Calculated properties

Ta<sub>8</sub>Hg (I4/mmm, tetragonal) / DFT (PBEsol) / cell volume per atom 17.9 Å³/atom